Computed values

| Formula | Space group | Case | Theory | Remark | Formation energy E_f [eV] |
|---|---|---|---|---|---|
| ordered W₀.₅Mo₀.₅S₁.₅Te₀.₅ | R3m | neutral vacancy on the Te sublattice, pure-element reservoirs, 54-atom supercell | HSE06+D3(BJ) | doubtful: it includes the strain energy of another functional's geometry | 2.11 |
| AgCuS₄Sb | Imma | neutral antisite Sb on the Cu sublattice, pure-element reservoirs, 28-atom supercell | r2SCAN | - | 0.43 |
| GeO₆SiSn | P312 | neutral Li interstitial, pure-element reservoirs, 27-atom supercell | LDA | doubtful: it includes the strain energy of another functional's geometry | -0.54 |
| Cd5ZnSe3Te3 | P3m1 | neutral Se-on-Te antisite (site 1 of 3), 36-atom cell, from the pure elements | r2SCAN+D3(BJ) | - | -0.52 |
| S₂Se₆TaW₃ | P6̄m2 | neutral antisite S on the Se sublattice (site 2 of 3), pure-element reservoirs, 48-atom supercell | rVV10 | - | -0.62 |
| Mo2SSe2Te | R3m | neutral Te vacancy, 24-atom cell, from the pure elements | rVV10 | - | 1.76 |
| Hf2Zr5C7 | R-3m | neutral C vacancy (site 2 of 4), 42-atom cell, from the pure elements | r2SCAN | - | 1.14 |
| N₂RaTh | P6₃/mmc | neutral vacancy on the N sublattice, pure-element reservoirs, 32-atom supercell | r2SCAN+D3(BJ)-ATM | - | 3.04 |
| Ba₂Ir₃O₈ | C2/m | neutral vacancy on the O sublattice (site 2 of 3), pure-element reservoirs, 26-atom supercell | PBEsol | - | 3.02 |
| Hf₃In₃Rh₂ | P31m | neutral vacancy on the In sublattice, pure-element reservoirs, 48-atom supercell | AM05 | doubtful: it includes the strain energy of another functional's geometry | 2.46 |
| TeZr₇ | Fm3̄m | neutral antisite Te on the Zr sublattice (next to 12 Zr), 32-site supercell, μ_Zr at the Zr-rich limit | HSE06 | doubtful: it includes the strain energy of another functional's geometry | -0.26 |
| Y2AgGa9 | P4/mmm | neutral H interstitial, 24-atom cell, from the pure elements | LDA | doubtful: it includes the strain energy of another functional's geometry | 0.02 |
| FeRuTe₄ | P2/m | neutral vacancy on the Fe sublattice, pure-element reservoirs, 24-atom supercell | r2SCAN+rVV10 | - | 1.35 |
| Ni₇Sn | P6̄m2 | neutral vacancy on the Ni sublattice (site 1 of 3), 24-site supercell, μ_Ni at the Ni-rich limit | MACE-MPA-0 (machine-learned potential) | - | 1.68 |
| AlAs₂Ga₂P | C2 | neutral vacancy on the As sublattice (site 3 of 4), pure-element reservoirs, 48-atom supercell | PBEsol | - | 3.34 |
| N₅Ta₃W₂ | P6̄m2 | neutral antisite Ta on the W sublattice, pure-element reservoirs, 40-atom supercell | BEEF-vdW | doubtful: it includes the strain energy of another functional's geometry | -2.46 |
| ordered GeS₀.₃₇₅Se₀.₅Te₀.₁₂₅ | Pm | neutral vacancy on the Ge sublattice (site 4 of 8), pure-element reservoirs, 32-atom supercell | rVV10 | - | 1.25 |
| MnAlGe | Pnma | neutral Al vacancy, 24-atom cell, from the pure elements | PBEsol | doubtful | 2.15 |
| HfZr4TiN6 | Pm | neutral Zr vacancy (site 4 of 4), 24-atom cell, from the pure elements | HSE06 | doubtful: it includes the strain energy of another functional's geometry | 2.97 |
| Ni₇Ta | P6̄m2 | neutral N interstitial, 24-site supercell, μ_Ta at the Ta-rich limit | HSE06 | doubtful: it includes the strain energy of another functional's geometry | 0.03 |
| Cu₂O₄S₂Sb₂Y | I4/mmm | neutral vacancy on the Cu sublattice, pure-element reservoirs, 44-atom supercell | r2SCAN+D3(BJ) | - | 1.04 |
| La5Ir2Sn | Fmmm | neutral Sn interstitial, 32-atom cell, from the pure elements | PBEsol | - | 0.07 |
| CeNi2P2 | I4/mmm | neutral Ce vacancy, 25-atom cell, from the pure elements | MS0 | doubtful: it includes the strain energy of another functional's geometry | 3.91 |
| Mg4In2N | I41/amd | neutral N vacancy, 28-atom cell, from the pure elements | r2SCAN | - | 2.36 |